Simulation summary

- diamond-cubic germanium, C_Ge–Ga_Ge, at the measured lattice, charge -1, C3v symmetry, local vibrational mode: the 2nd highest of 2: DFT-PBEsol harmonic wavenumber (64-site cell, one k-point) 524 cm-1
- (110)-oriented silicon with hydrogen surface termination outside the reaction site, band of the symmetric Ge-H stretch of GeH3 bonded to Ge (2 modes per cell) at the reacting site after the step Ge2H6(g) → GeH3* + GeH3* (at two bonded surface atoms (bare Ge and bare Ge)), 1.3 nm² surface cell: DFT-PBEsol (remark: the product may have lower forms) harmonic wavenumber (intensity-weighted mean) 2050 cm-1